layered hexagonal phase of AlN with an yttrium cation fraction of 33.3%, constrained to stay flat, -1% biaxial strain relative to the wurtzite phase's (0001) plane, one Al32Y16N48 SQS cell by LDA (remark: not checked against measurements) -> a-axis lattice parameter 3.291 angstrom, c-axis length 4.883 angstrom
amorphous In-Ga-Zn-O (In:Ga:Zn = 2:1:3), In atom (neighbours O at 2.15, 2.18, 2.20 and 2.21 Å; H at 1.74 Å; nearest metal Zn at 3.00 Å; 1.74 Å from the defect) at an O vacancy holding two H (charge 0; as two H on metals; the missing O was bonded to 4 In; nearest metals In at 2.2 Å, In at 2.3 Å, In at 2.4 Å, In at 2.8 Å and Zn at 3.0 Å) by r2SCAN ΔSCF (remark: not checked against measurements; a learned potential made the glass) -> ΔBE(In 3d) relative to the In mean in the defect-free film -0.02 eV
Si2N2O (Cmc21), C on N's site next to P on Si's site, charge +1, spin 1/2, about C1 symmetry, nucleus: Si with 1 O at 1.62 Å, 2 N at 1.71 to 1.72 Å and 1 C at 1.83 Å, 1.83 Å from the atom with the most spin, mean of 2 alike by r2SCAN on HSE06 geometries -> local spin population from Voronoi analysis 0.004 electrons
adsorbed CH3 on Ir(111) (cyclopentadienyl precoverage 1.9 nm⁻²), A = 1.61 nm² by optB88-vdW//rev-vdW-DF2 (remark: the same calculation in rev-vdW-DF2 missed its lab check on clean surfaces; the layer has a lower arrangement that the search missed) -> ΔE_ads (negative for stable adsorption) -2.13 eV
an O vacancy near the interface of amorphous HfO2 on amorphous Al2O3, 5.5 Å into the amorphous HfO2 from interface 1 by HSE06 (remark: one site in one model; shallow levels aren't counted; a lower structure may be missing) -> energetically favored charge state with the Fermi level at the top of the valence band of amorphous HfO2 2 e, equilibrium defect charge in the n-type limit, EF = EC of amorphous HfO2 0.00 e
SiN(CH3)2 adsorbed on Sc/Si-terminated ScSi(010) (axes c < a < b) by optB88-vdW//rev-vdW-DF2 (remark: the same calculation in rev-vdW-DF2 missed its lab check) -> E_f (vs. CH4(g), NH3(g), SiH4(g), H2(g)) 0.49 eV
wurtzite GaN (P63mc), Fe on Ga's site next to interstitial Li, charge 0, Cs symmetry by HSE06 at r2SCAN's lattice -> average distance between the defect Li atom and 2 neighboring N atoms 1.887 angstrom
gaseous TiF4(AsH3), name: (arsine)tetrafluorotitanium by CCSD(T)//ωB97X-D3(BJ) (remark: not checked against measurements) -> vertical IP 11.17 eV, adiabatic ionization potential (cation consists of loosely bound fragments) 9.50 eV, vertical electron affinity 0.59 eV, electron affinity (adiabatic) 1.68 eV